First-principles data

r2SCAN meta-GGA predicts that an O atom (bonded to 2 In and 1 Ga; 2.60 Å from the defect) at an O vacancy holding two H (charge 0; as two H on metals; the missing O was bonded to 2 In and 1 Ga; nearest metals In at 2.0 Å, Ga at 2.0 Å, In at 2.9 Å, Ga at 3.6 Å and Ga at 3.9 Å) in amorphous-phase InGaZnO₄ (remark: such values missed their lab check; a learned potential made the glass; includes a lasting rearrangement of the glass) has an electric quadrupole coupling constant C_Q of the O-17 nucleus of 4.85 MHz and a ηQ of 0.09.

HSE06 on r2SCAN geometries gives an O atom (bonded to 2 In, 1 Ga and 1 Zn; 3.24 Å from the defect) at an O vacancy (charge +2; the missing O was bonded to 3 In and 1 Ga; nearest metals Ga at 2.1 Å, In at 2.5 Å, In at 2.5 Å, In at 2.6 Å and Zn at 2.8 Å) in amorphous mixed oxide of indium, gallium and zinc in the atomic proportions 4:1:1 (remark: such values missed their lab check; a learned potential made the glass; the sign means little, as η is near 1) an electric quadrupole coupling constant C_Q of the O-17 nucleus of -2.56 MHz.

LAK on r2SCAN geometries gives an O atom (bonded to 3 Ga; 3.96 Å from the defect) at an O vacancy (charge 0; the missing O was bonded to 2 Ga and 2 Zn; nearest metals Zn at 1.6 Å, Ga at 1.6 Å, Zn at 2.2 Å, Ga at 2.3 Å and Ga at 3.2 Å) in amorphous Ga-Zn oxide (Ga:Zn = 5:1) (remark: such values missed their lab check; a learned potential made the glass) an electric quadrupole coupling constant C_Q of the O-17 nucleus of 5.38 MHz.

LAK on r2SCAN geometries predicts that an O atom (bonded to 4 In at 2.13 to 2.28 Å) in amorphous-phase In₂O₃ (quenched, defect-free, sample ID 2) (remark: such values missed their lab check; a learned potential made the glass) has an electric quadrupole coupling constant C_Q of the O-17 nucleus of -1.51 MHz.

HSE06 on r2SCAN geometries gives an O atom (bonded to 1 In, 1 Ga and 1 Zn; 2.69 Å from the defect) at interstitial H (charge -1; as H on metal; nearest metals Zn at 1.7 Å, In at 2.0 Å, Ga at 2.7 Å, In at 3.2 Å and In at 3.3 Å) in amorphous mixed oxide of indium, gallium and zinc in the atomic proportions 2:1:1 (remark: such values missed their lab check; a learned potential made the glass; usually not the lowest form at this charge) an electric quadrupole coupling constant C_Q of the O-17 nucleus of 6.09 MHz.

HSE06 on r2SCAN geometries predicts that an O atom (bonded to 1 In, 1 Ga and 1 Zn at 1.86 to 2.07 Å) in amorphous In-Ga-Zn oxide (In:Ga:Zn = 1:3:2) (defect-free, quenched sample 3) (remark: such values missed their lab check; a learned potential made the glass) has an electric quadrupole coupling constant C_Q of the O-17 nucleus of 6.18 MHz.

r2SCAN meta-GGA predicts that an O atom (bonded to 1 Ga and 2 Zn; to 1 Ga and 3 Zn without the defect; 3.98 Å from the defect) at interstitial H (charge +1; as a hydroxyl; nearest metals Zn at 2.5 Å, Zn at 2.7 Å, Zn at 2.8 Å, Ga at 2.8 Å and Ga at 3.1 Å) in amorphous oxide of Ga and Zn in the atomic ratio 1:2 (remark: such values missed their lab check; a learned potential made the glass; includes a lasting rearrangement of the glass) has an electric quadrupole coupling constant C_Q of the O-17 nucleus of -3.44 MHz and a ηQ of 0.82.

LAK on r2SCAN geometries predicts that an O atom (bonded to 2 In, 1 Ga and 1 Zn; to 1 In, 1 Ga and 1 Zn without the defect; 3.74 Å from the defect) at interstitial H (charge +1; as a hydroxyl; nearest metals In at 2.3 Å, Ga at 2.6 Å, In at 2.6 Å, In at 2.7 Å and Ga at 2.9 Å) in amorphous In-Ga-Zn oxide (In:Ga:Zn = 2:2:1) (remark: such values missed their lab check; a learned potential made the glass) has an electric quadrupole coupling constant C_Q of the O-17 nucleus of 2.61 MHz.

HSE06 on r2SCAN geometries gives an O atom (bonded to 2 In and 2 Zn at 1.97 to 2.25 Å) in amorphous mixed oxide of indium, gallium and zinc in the atomic proportions 5:1:6 (quenched, defect-free, sample ID 1) (remark: such values missed their lab check; a learned potential made the glass) an electric quadrupole coupling constant C_Q of the O-17 nucleus of -2.30 MHz.

r2SCAN meta-GGA predicts that an O atom (bonded to 1 In, 1 Ga and 1 Zn; 3.24 Å from the defect) at an O vacancy (charge 0; the missing O was bonded to 2 Ga and 1 Zn; nearest metals Ga at 1.4 Å, Ga at 1.7 Å, Zn at 2.0 Å, Zn at 3.0 Å and In at 3.2 Å) in amorphous mixed oxide of indium, gallium and zinc in the atomic proportions 2:1:2 (remark: such values missed their lab check; a learned potential made the glass) has an electric quadrupole coupling constant C_Q of the O-17 nucleus of -3.60 MHz and a ηQ of 0.50.

r2SCAN with semicore states predicts that an O atom (bonded to 1 In and 3 Zn at 1.92 to 2.11 Å) in amorphous oxide of In and Zn in the atomic ratio 1:3 (quenched, defect-free, sample ID 3) (remark: such values missed their lab check; a learned potential made the glass) has an electric quadrupole coupling constant C_Q of the O-17 nucleus of 2.32 MHz.